Task: estimate the DFT-r2SCAN result for a Ru interstitial defect in tetragonal InAlP2 (indium aluminum phosphide) (P-4m2, tetragonal) (remark: the spin is unsure; a lower state may be missing).
Answer: local moment on the Ru atom (charge 0, in its PAW sphere) 1.41 μB and local moment on the Ru atom (charge -1, in its PAW sphere) 0.61 μB

Q: What does DFT-r2SCAN give for a Ru interstitial defect in orthorhombic MgZnO2 (magnesium zinc oxide) (Pmc21, orthorhombic) (an ordered alloy) (remark: the spin is unsure; a lower state may be missing)?
A: The local moment on the Ru atom (charge +3, in its PAW sphere) is 0.81 μB, the local moment on the Ru atom (charge +1, in its PAW sphere) is 2.28 μB and the local moment on the Ru atom (charge 0, in its PAW sphere) is 1.67 μB.